{"formula": "BaHSI", "sg": "P63mc", "xc": "DFT (PBEsol)", "Voigt–Reuss–Hill shear modulus [GPa]": 6.20, "VRH-averaged elastic modulus E [GPa]": 16.77, "second-order elastic constant C11 [GPa]": 28.48, "second-order elastic constant C12 [GPa]": 20.20, "second-order elastic constant C13 [GPa]": 11.63}
{"formula": "rubidium sodium phosphide (Rb2NaP)", "sg": "P6_3/mmc, No. 194", "xc": "vdW-DF3-opt2", "Voigt–Reuss–Hill shear modulus [GPa]": 9.59, "VRH-averaged elastic modulus E [GPa]": 24.07, "second-order elastic constant C11 [GPa]": 32.12, "second-order elastic constant C12 [GPa]": 12.20, "second-order elastic constant C13 [GPa]": 10.05}
{"formula": "cesium aluminum hydride (Cs2AlH5)", "sg": "P4/mmm, No. 123", "xc": "DFT (PBEsol)", "Voigt–Reuss–Hill shear modulus [GPa]": 15.65, "VRH-averaged elastic modulus E [GPa]": 37.17, "second-order elastic constant C11 [GPa]": 42.68, "second-order elastic constant C12 [GPa]": -0.34, "second-order elastic constant C13 [GPa]": 11.34}
{"formula": "ScY2Ga2N5", "sg": "Imm2", "case": "on the lattice of ScIn2Ga2N5", "xc": "DFT (PBEsol)", "Voigt–Reuss–Hill shear modulus [GPa]": 19.62, "VRH-averaged elastic modulus E [GPa]": 56.79, "Poisson's ratio (Voigt–Reuss–Hill average)": 0.448, "aggregate compressional wave velocity V_P [km s⁻¹]": 6.233, "isotropic aggregate V_S [km s⁻¹]": 1.921}
{"formula": "CrGa", "sg": "P4/nmm", "xc": "MACE-MPA-0 (machine-learned potential)", "Voigt–Reuss–Hill shear modulus [GPa]": 49.05, "VRH-averaged elastic modulus E [GPa]": 125.6, "second-order elastic constant C11 [GPa]": 149.4, "second-order elastic constant C12 [GPa]": 70.20, "second-order elastic constant C13 [GPa]": 73.62, "second-order elastic constant C33 [GPa]": 124.4}
{"formula": "Al4Ga2P3As3", "sg": "Pm, No. 6", "xc": "MACE-MPA-0+D3(BJ) (machine-learned potential)", "Voigt–Reuss–Hill shear modulus [GPa]": 38.80, "VRH-averaged elastic modulus E [GPa]": 101.7, "Poisson's ratio (Voigt–Reuss–Hill average)": 0.311, "empirical-model Hv [GPa]": 5.859, "aggregate compressional wave velocity V_P [km s⁻¹]": 6.230, "isotropic aggregate V_S [km s⁻¹]": 3.262}
{"formula": "hafnium titanium iron antimonide (HfTiFe3Sb2)", "sg": "R3m, No. 160", "xc": "MACE-MPA-0 (machine-learned potential)", "Voigt–Reuss–Hill shear modulus [GPa]": 79.42, "VRH-averaged elastic modulus E [GPa]": 207.1, "second-order elastic constant C11 [GPa]": 286.1, "second-order elastic constant C12 [GPa]": 133.9, "second-order elastic constant C13 [GPa]": 119.7, "second-order elastic constant C33 [GPa]": 267.6}
{"formula": "Ta-Ti compound TaTi2", "sg": "Fd-3m, No. 227", "xc": "PET-OMat-S (machine-learned potential)", "Voigt–Reuss–Hill shear modulus [GPa]": 12.77, "VRH-averaged elastic modulus E [GPa]": 36.98, "second-order elastic constant C11 [GPa]": 148.8, "second-order elastic constant C12 [GPa]": 101.8, "second-order elastic constant C44 [GPa]": 8.29, "Poisson's ratio (Voigt–Reuss–Hill average)": 0.448}
{"formula": "iron nickel boride (Fe2NiB3)", "sg": "R32, No. 155", "case": "with the lattice vectors of Fe2RuB3", "xc": "PET-OMat-S (machine-learned potential)", "Voigt–Reuss–Hill shear modulus [GPa]": 55.17, "VRH-averaged elastic modulus E [GPa]": 149.8, "second-order elastic constant C11 [GPa]": 233.2, "second-order elastic constant C12 [GPa]": 115.0, "second-order elastic constant C13 [GPa]": 187.4, "second-order elastic constant C33 [GPa]": 224.1}
{"formula": "rubidium zirconium titanium arsenide (Rb4ZrTiAs4)", "sg": "I222, No. 23", "case": "with the lattice vectors of Rb4ZrTiSb4", "xc": "PET-OMat-S (machine-learned potential)", "Voigt–Reuss–Hill shear modulus [GPa]": 4.85, "VRH-averaged elastic modulus E [GPa]": 11.03, "Poisson's ratio (Voigt–Reuss–Hill average)": 0.136, "aggregate compressional wave velocity V_P [km s⁻¹]": 1.960, "isotropic aggregate V_S [km s⁻¹]": 1.272, "θ_D from the mean sound velocity [K]": 118.4}
{"formula": "W-Ru compound W2Ru", "sg": "P-3m1, No. 164", "case": "with the lattice vectors of V2Ru", "xc": "MACE-MPA-0 (machine-learned potential)", "Voigt–Reuss–Hill shear modulus [GPa]": 130.3, "VRH-averaged elastic modulus E [GPa]": 360.9, "second-order elastic constant C11 [GPa]": 769.2, "second-order elastic constant C12 [GPa]": 418.4, "second-order elastic constant C13 [GPa]": 374.4, "second-order elastic constant C33 [GPa]": 813.5}
{"formula": "Rh-Co compound Rh3Co2", "sg": "Cmmm, No. 65", "xc": "r2SCAN meta-GGA", "remark": "doubtful", "Voigt–Reuss–Hill shear modulus [GPa]": 108.5, "VRH-averaged elastic modulus E [GPa]": 280.5, "Poisson's ratio (Voigt–Reuss–Hill average)": 0.293, "aggregate compressional wave velocity V_P [km s⁻¹]": 5.811, "isotropic aggregate V_S [km s⁻¹]": 3.144, "θ_D from the mean sound velocity [K]": 445.3}